Calculated properties

With r2SCAN, we obtain for a Si-on-O substitution in bixbyite In₂O₃ (space group Ia-3, #206) (charge +4, Si relaxed off the site, like an interstitial beside a vacancy) an on-site force constant of Si (softest direction) of 38.6 eV/Å², an on-site force constant of Si (intermediate direction) of 45.4 eV/Å² and an on-site force constant of Si (stiffest direction) of 50.0 eV/Å².
With PBEsol, we obtain for rutile TiO₂ with 2 Ti replaced by Al and 1 by Mo in a supercell of 8 formula units (lowest arrangement found, stress-free, space group C2, the ideal rutile cell's axes a ≤ b, single domain at 0 K and fixed strain) (remark: the same calculation in r2SCAN+rVV10 missed its lab check; functionals give different space groups; the cell is polar, so this may be a frozen ferroelectric's response; undoped rutile TiO2 comes out much too soft) a permittivity between fields of ±1 MV/cm (along b) of 106, a polarization induced by 1 MV/cm (along b, in the stiffer sense) of 9.12 μC/cm², an energy density stored at 1 MV/cm (along b, in the stiffer sense) of 3.84 J/cm³, a polarization induced by 1 MV/cm (along b, in the softer sense) of 9.45 μC/cm² and an energy density stored at 1 MV/cm (along b, in the softer sense) of 4.14 J/cm³.
With HSE06 ΔSCF on r²SCAN geometries, we obtain for an O atom (neighbours Ga at 1.97 Å (which has 5 O), In at 2.08 Å (5 O), In at 2.14 Å (5 O), In at 2.33 Å (7 O); 3.69 Å from the defect) at interstitial H (charge -1; as H on metal; nearest metals Ga at 1.8 Å, In at 1.9 Å, In at 3.0 Å, In at 3.6 Å and In at 3.7 Å) in amorphous In-Ga-O with In:Ga = 1:1 (remark: not checked against measurements; a learned potential made the glass; usually not the lowest form at this charge; includes a lasting rearrangement of the glass; without the cell's charged background, about 0.2 eV higher per unit of positive charge) a core-level O 1s binding-energy shift (relative to its element's mean in the defect-free film) of -0.68 eV.
Calculations on an O atom (bonded to 1 In and 2 Ga; 3.90 Å from the defect) at interstitial H (charge +1; as a hydroxyl; nearest metals Zn at 2.4 Å, In at 2.6 Å, Zn at 2.8 Å, Ga at 3.2 Å and Ga at 3.4 Å) in amorphous In-Ga-Zn-O (In:Ga:Zn = 3:2:1) with r2SCAN (remark: not checked against measurements; a learned potential made the glass; without the cell's charged background, about 0.2 eV higher per unit of positive charge; with the core hole its sign may differ) yield an initial-state O 1s binding-energy shift (relative to its element's mean in the defect-free film) of -0.06 eV and an initial-state O 1s binding-energy shift (relative to the same atom without the defect) of -0.23 eV.